Simulation summary

| crystal | symmetry | case | theory | remark | enthalpy of formation [eV/atom] |
|---|---|---|---|---|---|
| TiTaVSi6 | P2 | - | MS2 | doubtful: it includes the strain energy of another functional's geometry | -0.4 |
| TiNb2CN2 | I4mm | - | DFT-PBE | - | -1.1 |
| ScInAlN3 | P3m1 | P3m1 configuration, 25% heteroatomic pairs | PET-OMAD-S (machine-learned potential) | - | -1.0 |
| InGa4PSb4 | R3m | - | PET-OMat-S (machine-learned potential) | - | -0.1 |
| NbMoSe2Te2 | - | nanosheet | DFT-PBEsol | - | -0.5 |
| Co3Ag3Sn2 | R-3m | - | PET-OMat-S (machine-learned potential) | - | 0.2 |
| Ir2RuPtSi8 | Pmm2 | - | PET-OMat-S (machine-learned potential) | - | -0.5 |
| LiOs2CuO6 | R32 | - | DFT-PBE | - | -1.0 |
| hexagonal ReB2 | - | - | rSCAN | - | -0.5 |
| IrRu2Ni | P-6m2 | - | PET-OMat-S (machine-learned potential) | - | 0.1 |
| NaPbAs | P42/mmc | - | SevenNet-0 (machine-learned potential) | - | -0.1 |
| Sn4Ge2SeTe5 | P3m1 | - | DFT-PBEsol | - | -0.2 |